Computed values

With DFT (PBE), we obtain for the neutral Pt_i defect in Ni3PtSi4 (space group Pmc2_1) (32-atom cell, from the pure elements) a formation enthalpy of 0.61 eV. Calculations on the neutral Te_Mo defect in MoWSe3Te (space group P3m1) (24-atom cell, from the pure elements) with DFT-LDA (remark: doubtful: it includes the strain energy of another functional's geometry) yield a formation enthalpy of 4.79 eV. Calculations on the neutral V_Al defect (next to 2 N) in Al2Ga2N3P (space group Pmm2) (32-atom cell, from the pure elements) with SevenNet-l3i5 (machine-learned potential) yield a formation enthalpy of 2.51 eV. Calculations on the neutral Te_Sb defect (site 2 of 4) in SnGe2Sb6S3Te9 (space group Cm) (42-atom cell, from the pure elements) with rVV10 yield a formation enthalpy of 1.01 eV. Calculations on the neutral N_i defect in SiGe2N4 (space group I-42d) (28-atom cell, from the pure elements) with DFT-LDA (remark: doubtful: it includes the strain energy of another functional's geometry) yield a formation enthalpy of 3.45 eV. Calculations on a neutral Zn vacancy (next to 2 S and 2 Te) in Zn4SSeTe2 (space group Amm2) (32-atom cell, from the pure elements) with DFT-LDA (remark: doubtful: it includes the strain energy of another functional's geometry) yield a formation enthalpy of 2.38 eV. Calculations on the neutral V_C defect (next to 2 Hf and 4 Ti) in HfTiCN (space group I-4m2) (32-atom cell, from the pure elements) with MACE-MPA-0 (machine-learned potential) yield a formation enthalpy of 1.39 eV. With PET-OMAD-S (machine-learned potential), we obtain for a neutral Hg-on-Cd antisite in CdHgSSe (space group R3m) (28-atom cell, from the pure elements) a formation enthalpy of 0.84 eV. With PET-OMat-S (machine-learned potential), we obtain for the neutral In_i defect in ordered In0.5Al0.5N (space group Pmn2_1) (32-atom cell, from the pure elements) a formation enthalpy of 7.04 eV. Calculations on a neutral Th-on-Na antisite in Na2ThF6 (space group P-62m) (27-atom cell, from the pure elements) with MACE-MPA-0 (machine-learned potential) yield a formation enthalpy of 4.26 eV. With SevenNet-l3i5 (machine-learned potential), we obtain for a neutral H interstitial in TiSnSe4 (space group P-3m1) (24-atom cell, from the pure elements) (remark: doubtful: it includes the strain energy of another functional's geometry) a formation enthalpy of 0.93 eV. Calculations on the neutral Si_i defect in zinc orthosilicate phase II (28-atom cell, from the pure elements) with r2SCAN meta-GGA (remark: doubtful) yield a formation enthalpy of 4.55 eV. With revTPSS, we obtain for a neutral Se-on-S antisite (site 2 of 2) in Zn3S2Se (space group P21) (24-atom cell, from the pure elements) (remark: doubtful: it includes the strain energy of another functional's geometry) a formation enthalpy of 0.26 eV. With RPBE, we obtain for the neutral V_C defect (next to 3 C and 1 Ge) in GeC7 (space group P-43m) (32-atom cell, Ge-rich) (remark: doubtful: it includes the strain energy of another functional's geometry) a formation enthalpy of -0.23 eV. With MACE-MPA-0+D3(BJ) (machine-learned potential), we obtain for the neutral V_O defect (site 1 of 6) in ordered Hf0.75Zr0.25O2 (space group Amm2) (24-atom cell, from the pure elements) a formation enthalpy of 6.05 eV. With PBE+D3, we obtain for the neutral V_Cu defect in a sheet of Al2CuS4 (28-atom cell, from the pure elements) (remark: doubtful: it includes the strain energy of another functional's geometry) a formation enthalpy of -0.05 eV. With BLYP, we obtain for the neutral Ga_Al defect in ordered Ga0.5Al0.5N (space group R3m) (28-atom cell, from the pure elements) (remark: doubtful: it includes the strain energy of another functional's geometry) a formation enthalpy of 2.53 eV. Calculations on the neutral V_Zr defect in cubic barium zirconium oxide (space group Pm-3m) (35-atom cell, from the pure elements) with DFT (PBEsol) yield a formation enthalpy of 16.98 eV. With DFT (PBEsol), we obtain for a neutral H interstitial in MgZn7O8 (space group P3m1) (48-atom cell, from the pure elements) a formation enthalpy of 1.11 eV. With MACE-MPA-0 (machine-learned potential), we obtain for the neutral V_Ba defect (site 2 of 2) in 4H-barium ruthenium trioxide (40-atom cell, from the pure elements) a formation enthalpy of 5.79 eV. Calculations on the neutral P_As defect in ordered AlP0.75As0.25 (space group Amm2) (under -1.2% of biaxial strain in the (001) plane, 32-atom cell, from the pure elements) with SCAN (remark: doubtful: it includes the strain energy of another functional's geometry) yield a formation enthalpy of -0.41 eV. Calculations on the neutral W_Mo defect in MoWGeSi3 (space group Amm2) (36-atom cell, from the pure elements) with r2SCAN meta-GGA (remark: doubtful: it includes the strain energy of another functional's geometry) yield a formation enthalpy of 0.53 eV. With DFT-LDA, we obtain for the neutral Ge_Si defect (site 4 of 9) in ordered Si2.25Ge0.75N4 (space group P1) (28-atom cell, from the pure elements) (remark: doubtful: it includes the strain energy of another functional's geometry) a formation enthalpy of 2.80 eV. With DFT (PBE), we obtain for a neutral Al-on-Ga antisite in GaAlBAs3 (space group P3m1) (24-atom cell, from the pure elements) a formation enthalpy of -0.25 eV.